bare InP(110), etch step *In + *PH2 + HF(g) → *In-F + PH3(g) (HF turning PH2 into PH3; once the site has reacted with 2 HF), 1.47 nm² cell by r2SCAN+rVV10 -> zero-point contribution to the adsorption energy of the reactant 0.09 eV, ZPE(separated products) − ZPE(separated reactants) -0.05 eV